DFT results

Within RPBE, Al₃Pd₂ (space group P3̄m1) (D513 structure, in tension along [0001], other stresses relaxed) (remark: the same calculation in r2SCAN missed its lab check) is found to have an ideal tensile strength (first peak of the true stress) of 13.2 GPa.
Within ωB97M-V/SMD//B3LYP-D4 with no outer waters, the aqueous [Ta(C₆H₅O₇)(OH)₃]⁻ ion (distorted octahedral, singlet, ligand bound by 1 alcohol O and 2 carboxyl O, protonated at carboxyl O; ligand, in any protonation state: citrate) is found to have a Wiberg bond order from Ta to the ligand's alcohol O of 0.77, a lowest Wiberg bond order from Ta to the ligand's carboxyl O of 0.40, a highest Wiberg bond order from Ta to the ligand's carboxyl O of 0.46, a lowest Wiberg bond order from Ta to hydroxide of 0.91 and a highest Wiberg bond order from Ta to hydroxide of 0.94.
Within LDA, vacancy-compensated Pb-doped ZrO₂ (monoclinic, P21/c) with 9.38% Pb on cation sites and 4.69% vacancies on O sites (stress-free, one quasi-random Zr29Pb3O61 cell) is found to have a mean static permittivity (at fixed strain) of 21.4, a lowest principal static permittivity (at fixed strain) of 18.3, a middle principal static permittivity (at fixed strain) of 22.6 and a highest principal static permittivity (at fixed strain) of 23.5.
Within r²SCAN+rVV10, a polar Pca2_1 Hf₀.₅Zr₀.₅O₂(001) slab between the (110) faces of two molybdenum electrodes shorted together (8 cation planes thick, ordered alloy, bcc Mo strained to fit the film, single domain, polarization counted from cubic fluorite, with Si in place of all the outermost cations at its top interface, polarized toward the top interface, at the interface that the polarization points away from) (remark: not checked against measurements; an interface reacted) is found to have an areal density of contacts from the film's O to the electrode's Mo of 18.9 per nm², a shortest length of contacts from the film's O to the electrode's Mo of 2.08 Å, a mean length of contacts from the film's O to the electrode's Mo of 2.19 Å, an areal density of contacts from the film's Hf to the electrode's Mo of 12.6 per nm², a shortest length of contacts from the film's Hf to the electrode's Mo of 2.92 Å and a mean length of contacts from the film's Hf to the electrode's Mo of 3.40 Å.
4H-SiC (P63mc) with Ga on 2.78% of the Si sites (1.3×10²¹ cm⁻³) (periodic array of neutral dopants, site beside 4 C (hexagonal), at the undoped r2SCAN lattice, site symmetry 3m, no spin-orbit coupling) was studied in r²SCAN (remark: not checked against measurements; another form is close in energy, and other methods may prefer it; the mass is rough, as the band is strongly mixed), where its band velocity relative to the undoped band's (corrected for the array's band folding, at the Fermi surface) equals 0.93.
dissociation of adsorbed SiHOH into SiOH* and H* on Si-terminated t-WSi₂(112) (tetragonal) was studied in rev-vdW-DF2 (remark: not checked against measurements), where its reaction energy (each species adsorbed separately) equals -0.13 eV.
Within r²SCAN on r²SCAN+rVV10 geometries, a C atom (in C3H7Cl2Si; bonded to 2 H, C and Si) of the adsorbed product of the step Si-H* + Si(nPr)Cl3 → Si-Si(nPr)Cl2* + HCl on Si(100)-(2×1):H with H–Si–Si–H dimers (coverage 0.85 per nm²) (remark: the product may have lower forms) is found to have a Bader charge of C (ground state) of -0.74 e, a Bader charge of C (with the core hole, counting its charge) of -1.40 e and an adsorbate's gain of Bader electrons with the core hole (which overstates the charge transfer) of 0.43.
Within ωB97M-V//ωB97X-D3(BJ), the gas-phase dissociative ionization e⁻ + Si(NEt2)(OMe)2 → Si(NEt2)(OMe) + OCH3⁺ (rearranged) + 2 e⁻ (remark: not checked against measurements) is found to have a thermochemical threshold energy at 0 K of 9.76 eV.
Within RPBE//r²SCAN+rVV10, the etch step *Zn + *OH + HF(g) → *Zn-F + H2O(g) (HF turning OH into H2O, with its F going to Zn; once the site has reacted with 1 HF) on bare a-InGaZnO₄ (1.16 nm² cell) (remark: not checked against measurements; a barrierless path may exist; one patch of a glass that a learned potential made; the saddle may be that of another motion) is found to have an activation barrier (from an intermediate) of 0.32 eV and a transition-state energy (relative to the separated reactants) of 0.48 eV.
Within B2GP-PLYP-D3(BJ)//ωB97X-D3(BJ), dissociative electron ionisation of an isolated TaO(NH₂)₂ molecule into TaO(NH₂)⁺, neutral NH₂ and 2 outgoing electrons (remark: not checked against measurements) is found to have a thermochemical threshold energy at 0 K of 11.73 eV.
Within HSE06 on r²SCAN geometries, interstitial Li in amorphous La₂Si₂O₇ (Fermi level at mid-gap) (remark: not checked against measurements; a learned potential made the glass) is found to have a most stable charge state of 1 e.
Ir (space group Fm3̄m) (in biaxial tension in (111), equal strains in the plane, free along its normal) was studied in r²SCAN, where its mean in-plane true stress (at 0.8% biaxial strain) equals 6.41 GPa, its mean in-plane true stress (at 2% biaxial strain) equals 14.8 GPa, its mean in-plane true stress (at 4% biaxial strain) equals 26.0 GPa and its mean in-plane true stress (at 6% biaxial strain) equals 34.2 GPa.